First-principles data

Within r2SCAN+U, Li4MnOF5 (C2/m) is found to have a hole effective mass at 10° from [101] of 3.8 m₀, a m*h,b of 5.1 m₀ and a hole effective mass at 17° from [10−1] of 14 m₀.
tetragonal WZn3N4 (I-42m) was studied in r²SCAN, where its in-plane (ab) hole effective mass equals 1.2 m₀ and its effective hole mass along the crystallographic c axis equals 2.4 m₀.
Within r2SCAN+U, rhombohedral GaCoNa2O4 (R-3m) is found to have an in-plane (ab) hole effective mass of 3.6 m₀ and an effective hole mass along the crystallographic c axis of 15 m₀.
Within r2SCAN+U, orthorhombic MnCaO2 (Pmmn) is found to have a m*h,a of 2.1 m₀ and an effective hole mass along the crystallographic c axis of 5.7 m₀.
Within r2SCAN+rVV10, Sb2Se3 (C2/m) is found to have a hole effective mass at 10° from the normal to the ab plane of 0.30 m₀, a m*h,b of 0.54 m₀ and an effective mass of holes at 10° to the a-axis of 0.60 m₀.
triclinic PtSrH2Cl8 (P-1) was studied in r2SCAN+rVV10, where its hole mass 5° off the (010) normal equals 1.5 m₀, its effective mass of holes at 7° to the a-axis equals 6.5 m₀ and its hole effective mass at 5° from the normal to the ab plane equals 26 m₀.
orthorhombic CrCuGeS4 (Imma) was studied in r²SCAN, where its m*h,a equals 0.64 m₀, its effective hole mass along the crystallographic c axis equals 1.1 m₀ and its m*h,b equals 1.4 m₀.
monoclinic RbI2Br (Cm) was studied in r2SCAN+rVV10, where its mh* (22° from c) equals 0.88 m₀, its hole effective mass at 3° from [10−1] equals 1.6 m₀ and its m*h,b equals 4.7 m₀.
PbMn(SeO4)2 (R32) was studied in r2SCAN+U, where its in-plane (ab) hole effective mass equals 4.0 m₀ and its effective hole mass along the crystallographic c axis equals 7.2 m₀.
Within r²SCAN, CaCu(AsO4)(OH) (P212121) is found to have an effective hole mass along the crystallographic c axis of 3.8 m₀, a m*h,b of 4.5 m₀ and a m*h,a of 9.8 m₀.
Within r²SCAN, tetragonal Ti2Sm2O5S2 (I4/mmm) is found to have an in-plane (ab) hole effective mass of 0.48 m₀.
rhombohedral rhodium sesquisulfide (R-3c) was studied in r²SCAN, where its in-plane (ab) hole effective mass equals 1.2 m₀ and its effective hole mass along the crystallographic c axis equals 0.82 m₀.
Within r2SCAN+U, tetragonal WTaCaO6 (P42nm) is found to have an in-plane (ab) hole effective mass of 9.8 m₀ and an effective hole mass along the crystallographic c axis of 26 m₀.
monoclinic IrCs2O2F4 (C2/m) was studied in r²SCAN, where its hole effective mass at 12° from [101] equals 44 m₀.
Within r²SCAN, tetragonal Mg4As2O (I4/mmm) is found to have an in-plane (ab) hole effective mass of 0.57 m₀ and an effective hole mass along the crystallographic c axis of 0.43 m₀.
Within r2SCAN+rVV10, triclinic C16H13NO (P-1) is found to have a hole effective mass at 4° from [1−10] of 2.1 m₀, a hole effective mass at 22° from [11−1] of 9.4 m₀ and a hole effective mass at 10° from [101] of 23 m₀.
ErTmW2N6 (C2/c) was studied in r²SCAN, where its mh* (9° from c) equals 0.53 m₀, its hole effective mass at 9° from the normal to the bc plane equals 1.9 m₀ and its m*h,b equals 2.7 m₀.
monoclinic C13H14ClN3O2 (P21) was studied in r2SCAN+rVV10, where its effective mass of holes at 3° to the a-axis equals 6.1 m₀, its hole effective mass at 3° from the normal to the ab plane equals 11 m₀ and its m*h,b equals 24 m₀.
CsSn2Cl5 (I4/mcm) was studied in r2SCAN+rVV10, where its in-plane (ab) hole effective mass equals 2.2 m₀ and its effective hole mass along the crystallographic c axis equals 5.1 m₀.
orthorhombic SnGe2Te2Se (Cmc21) was studied in r2SCAN+rVV10, where its m*h,a equals 0.55 m₀, its effective hole mass along the crystallographic c axis equals 0.56 m₀ and its m*h,b equals 0.57 m₀.
thortveitite-type indium pyrosilicate was studied in r²SCAN, where its effective mass of holes at 2° to the a-axis equals 2.5 m₀, its hole effective mass at 2° from the normal to the ab plane equals 13 m₀ and its m*h,b equals 20 m₀.
orthorhombic TiI2Cl (Cmcm) was studied in r2SCAN+U+rVV10, where its effective hole mass along the crystallographic c axis equals 1.5 m₀, its m*h,a equals 31 m₀ and its m*h,b equals 34 m₀.
monoclinic Hg2K2Te2S (C2/m) was studied in r2SCAN+rVV10, where its m*h,b equals 0.30 m₀, its hole effective mass at 22° from the normal to the ab plane equals 2.4 m₀ and its hole effective mass at 3° from [10−1] equals 5.1 m₀.
Within r2SCAN+U, monoclinic CoCaTeO6 (Cc) is found to have a hole effective mass at 2° from [10−1] of 4.7 m₀, a hole effective mass at 28° from the normal to the bc plane of 5.7 m₀ and a m*h,b of 8.2 m₀.